Computed values

G0W0@ωB97X-D3(BJ)//ωB97X-D3(BJ) gives gaseous Mo(Me-amd)2 (name: bis(N,N'-dimethylacetamidinato)molybdenum) (remark: not checked against measurements) an ionization energy of occupied level 25, counted from the highest, degenerate levels grouped of 22.6 eV, an ionization energy of occupied level 26, counted from the highest, degenerate levels grouped of 23.4 eV, an ionization energy of occupied level 27, counted from the highest, degenerate levels grouped of 26.1 eV and an ionization energy of occupied level 28, counted from the highest, degenerate levels grouped of 28.5 eV. hybrid DFT (HSE06) gives the Y<sub>Hf</sub>-Sn<sub>Hf</sub> associate in monoclinic hafnium oxide (space group P2<sub>1</sub>/c) (most stable configuration of each charge state) (remark: the supercell may bias an open shell's anisotropy; not checked against measurements) a lowest eigenvalue of the elastic dipole tensor in charge state 0 (positive for lattice expansion) of 6.5 eV, an intermediate principal elastic dipole component, charge 0 (sign convention: positive = expansive) of 13.2 eV and a P<sub>1</sub> in the 0 charge state (elastic dipole principal values ordered P<sub>1</sub> ≥ P<sub>2</sub> ≥ P<sub>3</sub>, positive for dilatation of the crystal) of 16.3 eV. rev-vdW-DF2//r2SCAN+rVV10 gives the etch step CCl4(g) → CCl3 (on 1 Ru) + Cl (on 1 Ru), where the CCl3 is held only through its Cl, with no bond from its C to the surface (CCl4 breaking its C-Cl bond) on RuO<sub>2</sub>(110) at zero adsorbate coverage (in-plane supercell area: 1.18 nm2) (remark: not checked against measurements; its electronic state is in doubt; r2SCAN+rVV10's magnetism here may be an artefact) a reaction barrier with respect to the adsorbed reactant of 0.28 eV, an energy of the transition state relative to the isolated reactants of -0.82 eV and a maximum energy climb along the reaction path, from any state to a later one of 0.34 eV. r2SCAN with semicore states gives an O atom (bonded to 1 In and 3 Zn at 1.93 to 2.14 Å) in amorphous 1:1:2 indium-gallium-zinc oxide (non-defective cell, melt-quench realization 7) (remark: such values missed their lab check; a learned potential made the glass) an electric quadrupole coupling constant C_Q of the O-17 nucleus of 3.21 MHz. hybrid DFT (HSE06) predicts that the Ta<sub>Hf</sub>-Al<sub>Hf</sub> associate in ordered Hf<sub>0.5</sub>Zr<sub>0.5</sub>O<sub>2</sub> (space group Pc) (polar orthorhombic phase, alternating Hf/Zr (001) layers, charge state +1, S = 1/2, approximately C1 symmetry) has a summed spin population Σρ(Al) of -0.01 electrons, a summed spin population Σρ(Hf) of -0.01 electrons, a summed spin population Σρ(O) of 1.03 electrons, a summed spin population Σρ(Ta) of 0.00 electrons and a summed spin population Σρ(Zr) of -0.01 electrons. r2SCAN+rVV10 predicts that the P21/c monoclinic phase of HfO<sub>2</sub> with Ti dopants occupying 6.25% of cation sites (coherent with the (001) plane of the polar phase at 0% biaxial strain, in its own most stable orientation, one SQS supercell (Hf<sub>30</sub>Ti<sub>2</sub>O<sub>64</sub>)) (remark: not checked against measurements) has a relative energy with respect to the ferroelectric Pca2_1 film of -42.0 meV per formula unit. ωB97M-V/SMD//B3LYP-D4 gives intermediate 2 for H<sub>3</sub>PO<sub>4</sub>-aided hydrolysis of the Si–N bond of Si(OH)<sub>3</sub>–NHSi(CH<sub>3</sub>)<sub>3</sub>, a cluster model of SiCN, in water (3 further explicit waters, etchant at 1 mol/L, associative path; at this point: adduct) a WBI of the Si–N bond to the leaving group of 0.44, an IAO partial charge of the central Si of 1.84 e and an intrinsic atomic orbital (IAO) charge of the departing nitrogen of -0.91 e. r2SCAN on HSE06 geometries predicts that Fe on Ga's site next to Zr on Ga's site in beta-Ga2O3 (space group C2/m) (charge +1, spin 5/2, on the Ga site with 6 O at a mean 2.00 Å and the Ga site with 6 O at a mean 2.00 Å, about C1 symmetry, nucleus: Zr with 6 O at 2.01 to 2.17 Å, part of the defect, 3.13 Å from the atom with the most spin) (remark: not checked against measurements) has an e²qQ/h (⁹¹Zr) of -30.9 MHz. rev-vdW-DF2//r2SCAN+rVV10 predicts that the reaction O-H* + O-TiCl3* → (O)2TiCl2* + HCl (later ligand exchange; following O-H* + TiCl4 → O-TiCl3* + HCl; the grafted Ti is bonded to two O and one OH of the surface) on amorphous Ta<sub>2</sub>O<sub>5</sub> with an areal OH density of 4.7 groups/nm² (1.27 nm² simulation cell) (remark: not checked against measurements; may be largely strain; one patch of a glass that a learned potential made) has a reaction energy including product desorption of 0.52 eV, a ΔE<sub>rxn</sub> (adsorbed products, before desorption) of 0.29 eV and a desorption energy of the gas-phase product of 0.23 eV. r2SCAN+rVV10 gives the reaction Mg* + 2 Cl* + Htfac(g) → Mg vacancy + MgCl(tfac)(g) + HCl(g) (tfac = trifluoroacetylacetonate) at a top Mg atom (originally bonded to 5 Cl) on MgCl<sub>2</sub> (10-14) (in-plane supercell area: 1.56 nm2) (remark: this method missed its lab check on which materials etch) a net reaction energy per atom removed of 2.72 eV. rev-vdW-DF2 predicts that Si-terminated tetragonal WSi<sub>2</sub>(112) with one W atom 5.1 Å below the surface replaced by Ti has a distance from the titanium atom to its nearest tungsten neighbor of 3.20 angstrom. r2SCAN on HSE06 geometries predicts that Pt on Si's site next to Se on Si's site in diamond cubic Si (space group Fd-3m) (charge +1, spin 1/2, about C1 symmetry, nucleus: Pt with 3 Si at 2.32 to 2.34 Å and 1 Se at 2.52 Å, part of the defect and with the most spin) (remark: transition-metal guests' couplings missed their lab check; sensitive to the k-mesh; much of the isotropic part may be the PAW potential's error; rough, as it's sensitive to the k-mesh; the orbital term is left out, and may be large; in a test radical the isotropic part was over 25% off the all-electron value) has an A<sub>iso</sub>(¹⁹⁵Pt) of -396 MHz. ωB97M-V//ωB97X-D3(BJ) predicts that the gas-phase silylation Ta(CH3O)5 + SiH4 → Ta(CH3O)4(SiH3) + CH3OH (remark: not checked against measurements) has a Δ<sub>r</sub>H(298 K) of 129.6 kJ mol⁻¹, a reaction Gibbs energy Δ<sub>r</sub>G at 100 °C and 1 bar of 120.0 kJ mol⁻¹, a reaction Gibbs energy Δ<sub>r</sub>G at 200 °C and 1 bar of 117.4 kJ mol⁻¹, a reaction Gibbs energy Δ<sub>r</sub>G at 300 °C and 1 bar of 114.8 kJ mol⁻¹ and a reaction Gibbs energy Δ<sub>r</sub>G at 400 °C and 1 bar of 112.2 kJ mol⁻¹. PBEsol on r2SCAN+rVV10 geometries predicts that boron substituting for gallium at the 180-degree domain wall on (11-20) in wurtzite GaN (armchair IDB, q = 0, 1 defect per 114 Å² of wall, rigid planar wall motion) (remark: not checked against measurements) has a barrier to the wall stepping through the defect in the more favourable direction of 2.158 eV, a migration barrier for the domain-wall step through the defect, harder direction of 2.158 eV, an overall energy barrier for the domain wall to pass the defect, easier direction of 2.420 eV, an overall energy barrier for the domain wall to pass the defect, harder direction of 2.420 eV and a pristine-wall migration barrier for the same area of wall of 2.176 eV. RPBE ΔSCF on r2SCAN+rVV10 geometries gives a Br atom (bonded to Si, and to Ir of the surface; one of 3 alike) of intact adsorbed SiBr4 on bare Ir(111) slab (adsorbate coverage of 0.98 per nm²) (remark: not checked against measurements; at best metastable, as a reacted form is lower) a Br 3d5/2 BE shift (after adding the work function of the surface without adsorbates, reference: Br attached to Si in SiBr<sub>4</sub> vapor) of -2.29 eV. r2SCAN ΔSCF on HSE06 geometries predicts that an N atom (bonded to 3 Si at 1.76 to 1.82 Å; 3.6 Å from the defect's centre; 0.3 Å into the amorphous Si3N4 from the interface) at an N vacancy with added H (charge 0; 0.3 Å into the amorphous Si3N4 from the interface) in a stack of Si3N4 on Si(001) (remark: atoms' shifts narrowly missed their lab check; one small model of the interface; atoms move off their sites) has a nitrogen 1s binding energy minus its average over the interior of the amorphous Si<sub>3</sub>N<sub>4</sub> lacking the defect of 0.05 eV. CCSD(T)//ωB97X-D3(BJ) predicts that the gas-phase dissociative ionization e⁻ + GaMe2(OAc) → GaMe2 + OAc⁺ (rearranged) + 2 e⁻ (remark: not checked against measurements) has an E<sub>th</sub> (thermochemical, 0 K) of 12.82 eV. DFT (r2SCAN) gives a Ga atom (bonded to 5 O; 3.13 Å from the defect) at interstitial H (charge -1; as H on metal; nearest metals Ga at 1.6 Å, Zn at 2.1 Å, Ga at 2.3 Å, Ga at 2.9 Å and Ga at 3.1 Å) in amorphous gallium zinc oxide with an atomic Ga:Zn ratio of 2:1 (remark: such values missed their lab check; a learned potential made the glass; usually not the lowest form at this charge; includes a lasting rearrangement of the glass; the sign means little, as η is near 1) a ⁷¹Ga NMR quadrupolar coupling parameter C_Q of -24.2 MHz and an asymmetry parameter η of the electric field gradient tensor of 0.90. RPBE on rescaled r2SCAN geometries predicts that interstitial N in Ni3Al (space group Pm-3m) (under 1 bar each of NH3 and H2, if no compound forms) (remark: not checked against measurements; run without spin, though r2SCAN would give the crystal moments) has a common logarithm of the equilibrium N-to-host atom ratio in solid solution at 100 °C of -8.9, a common logarithm of the equilibrium N-to-host atom ratio in solid solution at 400 °C of -4.7 and a common logarithm of the equilibrium N-to-host atom ratio in solid solution at 800 °C of -2.6. hybrid DFT (HSE06) gives the v<sub>N</sub>-Ti<sub>Si</sub> associate in beta-silicon nitride (most stable configuration of each charge state) (remark: the supercell may bias an open shell's anisotropy; not checked against measurements) a CTL (+1/0) referenced to the valence band edge, cell volume changed hydrostatically by -1.5% of 1.886 eV, a CTL (+1/0) referenced to the valence band edge, cell volume changed hydrostatically by +1.5% of 1.851 eV, a Fermi level above E<sub>V</sub> at which the stable charge state changes between +1 and 0, with -2% biaxial strain in the (001) plane of 1.892 eV, a Fermi level above E<sub>V</sub> at which the stable charge state changes between +1 and 0, with +2% biaxial strain in the (001) plane of 1.872 eV, a (+1/0) charge transition level above the VBM at -1% strain under uniaxial stress along [100], most favorable defect orientation of 1.903 eV and a (+1/0) charge transition level above the VBM at +1% strain under uniaxial stress along [100], most favorable defect orientation of 1.904 eV. DFT (r2SCAN) gives an O atom (bonded to 1 In and 3 Ga; 3.94 Å from the defect) at interstitial H (charge -1; as a hydroxyl; nearest metals Ga at 2.3 Å, In at 2.7 Å, In at 2.8 Å, In at 3.1 Å and Ga at 3.2 Å) in amorphous 2:3:1 indium-gallium-zinc oxide (remark: such values missed their lab check; a learned potential made the glass; it may ionize in a larger cell; metals trap two of the electrons, and in HSE06 such forms are almost never as stable as charge +1) an electric quadrupole coupling constant C_Q of the O-17 nucleus of 2.88 MHz and an asymmetry parameter η of the electric field gradient tensor of 0.82. B3LYP-D4/C-PCM gives the second intermediate in the aqueous cleavage of the Si-O bond of Si(OH)3-OB(OH)3⁻ (a cluster model of borosilicate glass) by H2F3⁻ (3 further explicit waters, etchant at 1 mol/L, associative path; at this point: adduct) (remark: continuum solvation is poor at so high a charge) a silicon–oxygen separation along the bond to the leaving group of 1.967 angstrom, a d(Si–F) of the new bond of 1.700 angstrom and a bond angle between the newly attached and departing groups of 175 deg. LAK on r2SCAN geometries predicts that an O atom (bonded to 1 In and 2 Ga; 3.41 Å from the defect) at interstitial H (charge +1; as a hydroxyl; nearest metals In at 2.5 Å, Ga at 2.7 Å, In at 2.7 Å, In at 2.8 Å and Ga at 2.9 Å) in amorphous indium gallium oxide with an atomic In:Ga ratio of 1:1 (remark: such values missed their lab check; a learned potential made the glass) has an electric quadrupole coupling constant C_Q of the O-17 nucleus of 5.45 MHz. r2SCAN+rVV10 with HSE06 band edges gives Zn on Mg's site in Mg3CdTe4 (space group P-43m) (an ordered alloy) an only stable charge state of 0.00 e. r2SCAN on r2SCAN+rVV10 geometries gives the reaction Si-O + H2 → Si-H + H-O of one molecule with one Si-O bond in densified a-SiO<sub>2</sub> (at one Si–O–Si linkage of 124°, 1.65 Å breaking bond selected for a low-energy final state, target Si bonded to 4 O, leaving O to 2 Si) (remark: barely checked against measurements; the glass is a bond-switching model; probably about 0.2 eV too low, to judge by coupled cluster on molecules) an E(TS) − E(free molecule) − E(empty glass) of 2.26 eV and a ΔE‡ relative to the molecule's lowest minimum beside the bond of 1.97 eV. HSE06 on r2SCAN geometries predicts that an O atom (bonded to 2 Ga; 3.37 Å from the defect) at interstitial H (charge -1; as H on metal; nearest metals Ga at 1.8 Å, In at 2.1 Å, In at 2.4 Å, In at 3.3 Å and Ga at 3.5 Å) in amorphous In-Ga oxide (In:Ga = 1:2) (remark: such values missed their lab check; a learned potential made the glass; usually not the lowest form at this charge; includes a lasting rearrangement of the glass; the sign means little, as η is near 1) has an electric quadrupole coupling constant C_Q of the O-17 nucleus of 5.07 MHz. r2SCAN+rVV10 gives a free-standing GeO<sub>2</sub>(110) thin film (rutile, P42/mnm, 6 cation layers) (2×1 in-plane supercell, unpassivated) (remark: not checked against measurements) a surface stress f along the 5.75 Å cell axis (f > 0 for tension) of 4.39 N/m, a τ<sub>⊥</sub> (surface stress normal to the 5.75 Å cell edge, tension positive) of -1.63 N/m and an absolute shear surface stress along the 5.75 Å lattice vector of 0.00 N/m. transition-state theory on r2SCAN+rVV10 gives the ligand transfer F* + AlH(CH3)2 → H* + AlF(CH3)2, which hands H to a top Zr atom (originally bonded to 5 F and 3 O) on fluorinated (-111) facet of m-ZrO<sub>2</sub> carrying 18.0 F per square nanometre (in-plane supercell area: 1.33 nm2) (remark: this method missed its lab check on barriers; a higher saddle may lie on the way; a lower path may exist; the products lie above the transition state; the saddle may be that of another motion; the starting site has a lower form; the surface is metastable, as it has a lower form) a log10 of the kinetic constant in s⁻¹ for the adsorbed molecule passing over the barrier at 150 °C of 2.6, a log10 of the kinetic constant in s⁻¹ for the adsorbed molecule passing over the barrier at 250 °C of 4.5 and a log10 of the kinetic constant in s⁻¹ for the adsorbed molecule passing over the barrier at 350 °C of 5.7. ωB97X-D3(BJ) gives the gas-phase ligand exchange Rh(acac)(cod) + AlCl3 → Rh(cod)Cl + Al(acac)Cl2 (acac: acetylacetonate, cod: 1,5-cyclooctadiene) a length of the newly formed Rh–Cl bond in the first product of 2.27 angstrom, a Rh-Cl Mayer BO (bond formed, product 1) of 0.83, a Hirshfeld charge q(Rh) in the first product of 0.36 e, a length of the new aluminum–oxygen bond in the second reaction product of 1.80 angstrom, a Mayer bond order between the newly bonded Al and O atoms in the second product of 1.56 and a Hirshfeld charge on Al in the second product of 0.47 e. ωB97M-V/SMD//B3LYP-D4 predicts that the third transition state in the aqueous cleavage of the Si-Si bond of SiF-Si at a corner of a ten-atom cage cut from silicon and capped with H, as on a (111) face (a cluster model of silicon) by NH2O⁻ (3 further explicit waters, etchant at 1 mol/L, associative path; at this point: H transfer) has an IAO partial charge of the central Si of 1.13 e and an intrinsic atomic orbital (IAO) charge of the departing silicon of -0.14 e. DFT (r2SCAN) predicts that molecular O<sub>2</sub> at an interstitial site in a-In-Ga-O (In:Ga atomic ratio 2:1) (charge -1, as a superoxide ion, with O bonded to In at 2.26 Å, In at 2.38 Å, and O bonded to In at 2.41 Å, In at 2.42 Å) (remark: a learned potential made the glass) has a d_O–O of 1.316 angstrom, a maximum harmonic wavenumber ν̃_max of the defect atoms, host held fixed of 1184 1/cm and an avg. Bader charge per atom of that O of -0.41 e. RPBE ΔSCF on r2SCAN+rVV10 geometries gives a C atom (bonded to 2 H, C and Si) of intact adsorbed Si(nPr)(OMe)3 on TiN(100) (clean surface) (adsorbate coverage of 0.56 per nm²) (remark: not checked against measurements; the hole is probably overscreened in this small cell) a core-level C 1s binding-energy shift (relative to C bonded to 2 H, C and Si in gaseous Si(nPr)(OMe)3, after adding the adsorbate-free surface's work function) of -1.78 eV.